Calculated properties

## rhombohedral Mn2TiSnO6 (R3)
PBE results
effective mass of electrons: 1.26 m₀

## tetragonal SrY2Si2 (P4mm)
PET-OMat-S (machine-learned potential) results
shear modulus (VRH average): 7.49 GPa
Young's modulus (Voigt–Reuss–Hill average): 20.70 GPa
elastic stiffness coefficient c11: 63.80 GPa
elastic stiffness coefficient c12: 6.23 GPa
elastic stiffness coefficient c13: 21.80 GPa
elastic stiffness coefficient c33: 37.15 GPa

## rhombohedral HfSi5C6 (R3)
PBE results
remark: doubtful
m_h* (harmonic average over directions): 1.128 m₀

## diopside (calcium magnesium metasilicate), +1.5% axial strain in the [010] direction
PBE results
calculated minimum direct band gap: 4.945 eV

## Cd5ZnS6 (R3), -2% biaxial strain in the (0001) plane
PBEsol results
mean atomic volume: 23 Å3/atom

## trigonal AgNiAl3 (P3m1)
SevenNet-0 (machine-learned potential) results
remark: without LO-TO splitting
top zone-centre optical mode: 343 cm^-1

## TaVS5 (P2/m)
PBEsol results
d_avg (S site to first-shell neighbours): 2.341 angstrom

## rhombohedral CrFe11Si4 (R-3m)
PBE results
net magnetization: 0.8 Bohr magnetons per atom

## zinc-blende AlP (F-43m)
LDA results
mean clamped-ion dielectric constant: 8.323
directionally averaged long-wavelength refractive index: 2.885
double refraction (n_e − n_o): 0.000
observed: electronic permittivity = 7.4 (cubic), refractive index = 3 (zincblende, at 500 nm)

## trigonal Ag3BrI2 (P-3m1)
PBE results
elastic stiffness coefficient c33: 46.77 GPa
elastic stiffness coefficient c44: 9.88 GPa
Poisson's ratio from the Hill-averaged bulk and shear moduli: 0.378
aggregate compressional wave velocity V_P: 2.729 km s⁻¹
transverse elastic wave velocity in the polycrystal: 1.209 km s⁻¹
θ_D^el: 134.0 K

## CdSiCl6, atomically thin sheet
PBE results
IP: 7.6 eV

## Pb2HfRuO6 (P4/mmm)
SevenNet-l3i5 (machine-learned potential) results
remark: without LO-TO splitting
top zone-centre optical mode: 755 cm^-1